- diamond (C), O$_{C}$-O$_{C}$ associate, charge -1, spin 1/2, about Cs symmetry, nucleus: C with 3 C at 1.48 to 1.49 Å, with the most spin: r²SCAN on HSE06 geometries (remark: in a test radical the isotropic part was over 25% off the all-electron value) isotropic ¹³C hyperfine coupling constant 223 MHz, ¹³C anisotropic hyperfine parameter b (A∥ = a + 2b) 74.4 MHz